Computed values

AlAs2In5P2Sb2 (Pm, no. 6) by r2SCAN meta-GGA -> formation energy -0.3 eV/atom
NaO3 (Imm2), (010) surface, 8.1 Å film by r2SCAN meta-GGA -> γ_surf 0.6 J m⁻²